ZrVO4 (space group Pc) by LDA → net magnetic moment μ 0.17 Bohr magnetons per atom
Co3Ni (space group Pm-3m) by HSEsol → near-Fermi-level density of states (DOS, window half-width ≈ 0.4 eV) 0.427 states/eV per atom, electron spin polarization in an energy window around EF -51.20 %, max. atomic spin moment ms 2.031 μ_B
WMo2Pt (space group P42/mmc) by r2SCAN → atomic volume 15.5 Å^3/atom
ordered BeZn0.5Cd0.5Se2 (space group I-4) by r2SCAN+D4 → atomic volume 20.7 Å^3/atom